Computed values

When an O atom (bonded to 3 In and 1 Zn at 1.96 to 2.30 Å) in amorphous In-Ga-Zn oxide (In:Ga:Zn = 1:1:2) (defect-free, quenched sample 5) is calculated with r2SCAN with semicore states (remark: such values missed their lab check; a learned potential made the glass), the nuclear quadrupole coupling constant C_Q of ¹⁷O is -1.92 MHz.